## monolayer Al2S2Se in the α-In2Se3 structure with atomic sequence S–Al–S–Al–Se from bottom to top, the polar form is the one with its fourfold metal below, uniform polarization reversal at fixed lattice
r2SCAN+rVV10 results
remark: not checked against measurements
ΔEsw from the polar form: 217.13 meV per 5-atom cell
reverse switching barrier (reversed → polar): 158.49 meV per 5-atom cell